DFT results

Compound & Symmetry & Method & Cell volume per atom [Å3/atom] \\
\hline
IrNiSi4 & R-3m & OFR2 & 14.2 \\